Crystal  Space group  Method  Minimum plasma energy ħω_p over all directions [eV]  Highest Drude plasma frequency along any direction [eV]  a-axis plasma energy ħω_p [eV]  b-axis plasma frequency [eV]  Intraband plasma frequency for c-axis polarisation [eV]  vF (rms) [10⁵ m/s]
Al4Fe3Mn2  P-3m1, #164  r²SCAN  5.26  5.29  5.26  5.26  5.29  5.01
Co3GdSi2  Imma, #74  r²SCAN  1.81  3.43  3.43  1.81  1.86  3.64